DFT results

Within r²SCAN+rVV10, the band of the O-H stretch of weakly hydrogen-bonded OH bonded to Si (the higher in wavenumber of 2 such; 2 modes per cell) at the reacting site before the step O-H* + Si(nPr)Cl3 → O-SiCl3* + C3H8 on SiO2(101) (α-cristobalite, 4.9 single silanols/nm²) (1.6 nm² cell) (remark: such values missed their lab check in r2SCAN+rVV10) is found to have a harmonic freq. (intensity-weighted avg.) of 3773 cm-1 and a harmonic frequency with H replaced by D of 2747 cm-1.